DFT results

zincblende ZnSe in F4̄3m, -3% biaxial strain in the (001) plane by PBEsol => lowest zone-center optical phonon frequency (negative if imaginary) 216.2 cm^-1
WMoS2Se2 in P3m1, +3% biaxial strain in the (0001) plane by GFN1-xTB (tight binding) => lowest zone-center optical phonon frequency (negative if imaginary) 18.85 cm^-1
SnGeSi₆ in R3m, at 1 GPa by GFN1-xTB (tight binding) => lowest zone-center optical phonon frequency (negative if imaginary) 55.09 cm^-1
HfSiC₂ in P6₃mc by PBE => lowest zone-center optical phonon frequency (negative if imaginary) 18.69 cm^-1
Nd2Ru3Fe3Si4 in P2/m by PET-OMat-S (machine-learned potential) => lowest zone-center optical phonon frequency (negative if imaginary) 22.65 cm^-1
MgZnO₂ in Pmc2₁, +2% uniaxial strain along [100], other dimensions held by PBEsol => lowest zone-center optical phonon frequency (negative if imaginary) 99.79 cm^-1
Pt₃HgO₆ in Cmmm by PBEsol => lowest zone-center optical phonon frequency (negative if imaginary) 71.53 cm^-1
Ca₂TiSnO₆ in Amm2 by MACE-MPA-0 (machine-learned potential) => lowest zone-center optical phonon frequency (negative if imaginary) -35.32 cm^-1
InAlPAs in R3m, +3% biaxial strain in the (0001) plane by PET-OMat-S (machine-learned potential) => lowest zone-center optical phonon frequency (negative if imaginary) 68.51 cm^-1
Rb₄SeS₄ in P4̄3m by PBE => lowest zone-center optical phonon frequency (negative if imaginary) 31.66 cm^-1, ε∞ (isotropic average) 4.122
TiSiC₂ in P6₃mc, +1% biaxial strain in the (0001) plane by PET-OMAD-S (machine-learned potential) => lowest zone-center optical phonon frequency (negative if imaginary) 109.8 cm^-1
Zn₃S₂Te in P3m1 by PBEsol => lowest zone-center optical phonon frequency (negative if imaginary) 47.35 cm^-1